Simulation summary

* monoclinic AgAuS2 (C2/m, #12), (010) surface plane, 3.6 Å slab: r2SCAN+SOC density of states within about 0.2 eV of the Fermi level 0.655 states/eV per atom
* tetragonal BaAl2Si2 (I4/mmm, #139), (101) surface plane, 8.0 Å slab: HSE06 (remark: doubtful: it includes the strain energy of another functional's geometry) surface energy 0.67 J/m²